LAK on r2SCAN geometries gives 3C-SiC (F-43m) with Al on 3.12% of the C sites (1.5×10²¹ cm⁻³) (periodic array of neutral dopants, at the undoped r2SCAN lattice, no spin-orbit coupling) (remark: not checked against measurements) a shift upon doping of the lowest component of the split minority-spin CBM of -0.164 eV, a spectral weight (SW) of the lowest-energy minority-spin level arising from CBM splitting of 30 %, an energy of the second-lowest minority-spin CBM-derived level relative to the undoped CBM of 0.087 eV and a spectral weight of the second-lowest-energy component of the split conduction band minimum in the minority-spin channel of 66 %.